First-principles data

| Crystal | System | Functional | Remark | Result |
|---|---|---|---|---|
| the reaction Ir(Cp)* + O* → Ir(cyclo[CCHCHCHCH])* + OH* on Ir(111) | - | harmonic transition-state theory on r²SCAN+rVV10//rev-vdW-DF2 | the same calculation in rev-vdW-DF2 missed its lab check on barriers; an adsorbate's ring lies on the surface, and has nearly left its metal | log10 k$_b$ (s⁻¹ per site, unit coverages) at 300 °C 5.0 |
| fragmentation of cyclo[CH(SiI$_3$)CHCHCHCH] into cyclopentadienyl and SiI$_3$ (all species adsorbed) on the Si-terminated (10$\bar{1}$1) plane of MoSi$_2$ in its hexagonal phase | - | harmonic transition-state theory on RPBE//rev-vdW-DF2 | the surface itself rearranges; an adsorbate has partly split | log10 k$_b$ (s⁻¹ per site, unit coverages) at 300 °C 2.0 |
| CH$_3$OH* → CH$_2$OH* + H* on Rh(111) already carrying 11.9 × 10¹⁴ F adatoms/cm² | lateral cell area: 1.01 nm² | harmonic transition-state theory on RPBE//rev-vdW-DF2 | includes a transfer of charge that depends on the cell, and is probably overstated; the barrier may be too high, as the path starts above the reactants' lowest state; only an estimate, as no saddle converged | log10 k$_b$ (s⁻¹ per site, unit coverages) at 300 °C -2.4 |
| the reaction SiH3Cl* → SiH3* + Cl* on Co/Si-terminated CoSi(100) precovered with 4.3 PF3 per nm² | 1.17 nm² cell | harmonic transition-state theory on rev-vdW-DF2 | this method missed its lab check on clean surfaces' barriers | log10 k$_b$ (s⁻¹ per site, unit coverages) at 300 °C 4.3; log10 of the reactive uptake coefficient at 300 °C, excluding site blocking by the layer -1.6 |
| reaction TaH(NH3)Cp2* → Ta(NH3)Cp2* + H* on N-terminated ε-TaN(10-11) | - | harmonic transition-state theory on r²SCAN+rVV10//rev-vdW-DF2 | the same calculation in rev-vdW-DF2 missed its lab check on barriers; the barrier may be far too high, as the path may not begin at the reactant's lowest pose | log10 k$_b$ (s⁻¹ per site, unit coverages) at 300 °C -0.5 |
| the reaction NiCl* → Ni* + Cl* on Ni-terminated δ-Ni2Si(100) (axes b < a < c) precovered with 15.3 Si per nm² | 1.05 nm² cell | harmonic transition-state theory on optB88-vdW//rev-vdW-DF2 | the same calculation in rev-vdW-DF2 missed its lab check on clean surfaces' barriers; the barrier may be far too high, as the path may not begin at the reactant's lowest pose | log10 k$_b$ (s⁻¹ per site, unit coverages) at 300 °C 5.5 |
| surface step CCCHC(C)O* → CHCC* + CCO* on aluminum/copper-terminated η2-CuAl(001), cell axes b < c < a | - | harmonic transition-state theory on RPBE//rev-vdW-DF2 | a much lower path may exist | log10 k$_b$ (s⁻¹ per site, unit coverages) at 300 °C 8.2 |
| H$_2$O* → OH* + H* on Mo(110) already carrying 8.9 × 10¹⁴ Cl adatoms/cm² | lateral cell area: 1.12 nm² | harmonic transition-state theory on rev-vdW-DF2 | this method missed its lab check on clean surfaces' barriers; the layer rearranges into a higher form than its reference, and a lower one may exist; the barrier may be too high, as the path starts above the reactants' lowest state | log10 k$_b$ (s⁻¹ per site, unit coverages) at 300 °C -0.9 |
| CH3CNC(CH2)CH2(ads) → CH2C(CH2)NCCH2(ads) + H(ads) on CoSi2(110) with mixed Co/Si termination | - | harmonic transition-state theory on rev-vdW-DF2 | this method missed its lab check on barriers | log10 k$_b$ (s⁻¹ per site, unit coverages) at 300 °C 9.1 |
| AlH(CH$_3$)$_2$* → AlH(CH$_3$)* + CH$_3$* on the Al/Ir-terminated IrAl(110) surface with 3.9 preadsorbed Al atoms/nm² | lateral cell area: 1.02 nm² | harmonic transition-state theory on RPBE//rev-vdW-DF2 | an adsorbed state may be short-lived; the saddle is mainly another motion than the bond's breaking | log10 k$_b$ (s⁻¹ per site, unit coverages) at 300 °C -3.0 |
| surface step Al(C$_2$H$_5$)$_2$* → Al(C$_2$H$_5$)* + C$_2$H$_5$* on Al-terminated ZrAl$_3$(110) with the D0₂₃ structure | - | harmonic transition-state theory on rev-vdW-DF2 | this method missed its lab check on barriers; no saddle, as the path falls straight to the products; a reactant or product has no intact minimum | log10 k$_b$ (s⁻¹ per site, unit coverages) at 300 °C 11.2 |
| Si$_3$H$_8$(ads) → SiH$_3$SiH$_2$SiH$_2$(ads) + H(ads) on Si-terminated NbSi$_2$(10$\bar{1}$2), N(CH$_3$)$_2$-precovered at 3.9 nm⁻² | lateral cell area: 1.53 nm² | harmonic transition-state theory on r²SCAN+rVV10//rev-vdW-DF2 | the same calculation in rev-vdW-DF2 missed its lab check on clean surfaces' barriers; the layer rearranges into a higher form than its reference, and a lower one may exist; an adsorbate has partly split; an adsorbed state may be short-lived; the surface itself rearranges | log10 k$_b$ (s⁻¹ per site, unit coverages) at 300 °C 6.6 |